Calculated properties

## PtAl2 [Fm-3m], Cr migration by the vacancy mechanism, on Al's site, paired with a vacancy of Al, rich limits set by the pure elements or spontaneous vacancies, ignoring other compounds
optB86b-vdW on r²SCAN geometries results
remark: the same calculation in r2SCAN missed its lab check; diffusion in real samples may be far faster
E<sub>a</sub> for diffusion, equilibrium c<sub>v</sub>, Pt-rich: 1.93 eV
E<sub>a</sub> for diffusion, equilibrium c<sub>v</sub>, Al-rich: 3.26 eV

## RuSi [Pm-3m, no. 221], vacancy-assisted indium migration, Ru sublattice, paired with V_Ru, rich limits at the elemental references or the onset of spontaneous vacancy formation, other compounds not considered
PBEsol on r²SCAN geometries results
remark: the same calculation in r2SCAN missed its lab check; may not be converged with the cell's size; diffusion in real samples may be far faster
E<sub>a</sub> for diffusion, equilibrium c<sub>v</sub>, Ru-rich: 4.69 eV
E<sub>a</sub> for diffusion, equilibrium c<sub>v</sub>, Si-rich: 3.77 eV

## RhAl [Pm-3m, no. 221], vacancy-assisted cadmium migration, Al sublattice, paired with V_Al, rich limits at the elemental references or the onset of spontaneous vacancy formation, other compounds not considered
RPBE on r²SCAN geometries results
remark: the same calculation in r2SCAN missed its lab check; diffusion in real samples may be far faster
E<sub>a</sub> for diffusion, equilibrium c<sub>v</sub>, Rh-rich: 1.96 eV
E<sub>a</sub> for diffusion, equilibrium c<sub>v</sub>, Al-rich: 3.55 eV

## HfN [Fm-3m], Os migration by the vacancy mechanism, on Hf's site, paired with a vacancy of Hf, rich limits set by the pure elements or spontaneous vacancies, ignoring other compounds
DFT (r2SCAN) results
remark: this method missed its lab check; diffusion in real samples may be far faster
E<sub>a</sub> for diffusion, equilibrium c<sub>v</sub>, Hf-rich: 3.49 eV
E<sub>a</sub> for diffusion, equilibrium c<sub>v</sub>, N-rich: 2.60 eV

## NiSi<sub>2</sub> [Fm-3m, no. 225], vacancy-assisted beryllium migration, Si sublattice, paired with V_Si, rich limits at the elemental references or the onset of spontaneous vacancy formation, other compounds not considered
optB86b-vdW on r²SCAN geometries results
remark: the same calculation in r2SCAN missed its lab check; an upper bound; diffusion in real samples may be far faster
E<sub>a</sub> for diffusion, equilibrium c<sub>v</sub>, Ni-rich: 1.57 eV
E<sub>a</sub> for diffusion, equilibrium c<sub>v</sub>, Si-rich: 2.06 eV

## RhSi [Pnma, no. 62], vacancy-assisted tin migration, Si sublattice, paired with V_Si, lattice parameters b < a < c, rich limits at the elemental references or the onset of spontaneous vacancy formation, other compounds not considered
PBEsol on r²SCAN geometries results
remark: the same calculation in r2SCAN missed its lab check; diffusion in real samples may be far faster
E<sub>a</sub> for diffusion, equilibrium c<sub>v</sub>, Rh-rich: 2.62 eV
E<sub>a</sub> for diffusion, equilibrium c<sub>v</sub>, Si-rich: 4.39 eV

## Ti<sub>2</sub>AlC [P6<sub>3</sub>/mmc, no. 194], vacancy-assisted rhenium migration, substituting for Al, as a complex with a vacant Al site
RPBE on r²SCAN geometries results
remark: the same calculation in r2SCAN missed its lab check; diffusion in real samples may be far faster
activation energy for diffusion including the vacancy formation energy relative to bulk aluminum: 3.32 eV

## Ni2Al3 [P-3m1], Ir migration by the vacancy mechanism, on Al's site, paired with a vacancy of Al, rich limits set by the pure elements or spontaneous vacancies, ignoring other compounds
RPBE on r²SCAN geometries results
remark: the same calculation in r2SCAN missed its lab check; diffusion in real samples may be far faster
E<sub>a</sub> for diffusion, equilibrium c<sub>v</sub>, Ni-rich: 2.78 eV
E<sub>a</sub> for diffusion, equilibrium c<sub>v</sub>, Al-rich: 3.77 eV